orthorhombic PdK2As2 (#63) | r2SCAN+rVV10 | As EFG V_zz 13.67 10²¹ V/m² | field-gradient asymmetry (V_xx − V_yy)/V_zz at the As nucleus 0.02 | ⁷⁵As nuclear quadrupole resonance (NQR) frequency 51.39 MHz | arsenic-75 nuclear quadrupole coupling 102.77 MHz
tetragonal AlRbAs2 (#136) | r2SCAN+rVV10 | As EFG V_zz 27.22 10²¹ V/m² | field-gradient asymmetry (V_xx − V_yy)/V_zz at the As nucleus 0.25 | ⁷⁵As nuclear quadrupole resonance (NQR) frequency 103.4 MHz | arsenic-75 nuclear quadrupole coupling 204.66 MHz
tetragonal AlKAs2 (#136) | r2SCAN+rVV10 | As EFG V_zz 27.61 10²¹ V/m² | field-gradient asymmetry (V_xx − V_yy)/V_zz at the As nucleus 0.19 | ⁷⁵As nuclear quadrupole resonance (NQR) frequency 104.47 MHz | arsenic-75 nuclear quadrupole coupling 207.64 MHz